DFT results

HSE06 hybrid DFT run on TlGaF₆ in R3̄, -1.5% biaxial strain parallel to (0001) finished: volume = 14.0 Å³ per atom